Simulation summary

According to r2SCAN+rVV10, Cs<sub>2</sub>RbAg<sub>3</sub>Bi<sub>2</sub> (R-3m) has a density of 6.19 g/cm³, a signed distance to the hull of all other phases (positive above) of 40 meV/atom and a cohesion energy of 2.42 eV per atom.
According to DFT-r2SCAN, indium(III) sulfide (In<sub>2</sub>S<sub>3</sub>) (R-3c) has a net magnetization of 0.0 μ_B/atom.
At the PBEsol+DMFT at 600 K with a fixed double counting, paramagnetic level, LiMnPdGe (F-43m) (double counting: fixed, kelvin: 600) shows a DMFT bandgap E<sub>g</sub> in the PM phase of 0.0 eV, a max. long-lived local moment m<sub>z</sub> (DMFT, PM phase) of 3.8 Bohr magnetons and a maximum DMFT instantaneous local moment √⟨m_z²⟩ of 3.90 Bohr magnetons.
At the DFT-r2SCAN level, ZnMn<sub>3</sub>CrS<sub>5</sub> (C2) shows a net magnetization of 0.0 μ_B/atom.
According to DFT-r2SCAN, ruthenium monophosphide (RuP) (Pnma) has a formation enthalpy of -0.6 eV per atom.
According to DFT-PBE, UTc<sub>2</sub>Sb (Fm-3m) has a site magnetic moment (max.) of 1.37 Bohr magnetons, a magnetization of 0.19 T, an absolute DOS spin polarization at E<sub>F</sub> of 85 % and a min(E<sub>non</sub>-FM) − E<sub>FM</sub> of 56 meV per magnetic atom.
At the an optimally tuned hybrid (PBE-based) level, barium tantalum oxynitride (BaTaO<sub>2</sub>N) (Pmc2<sub>1</sub>) shows a tuned short-range exact-exchange mixing parameter of 17.1 % and a quadratic spread of the Wannier function used to tune the functional of 2.21 Å².
According to PBEsol+DMFT at 600 K, Zn<sub>2</sub>Fe<sub>3</sub>O<sub>8</sub> (R-3m) (double counting: following, kelvin: 600) has a proportion of states on the magnetic ions at that gap's poorer edge of 44 %.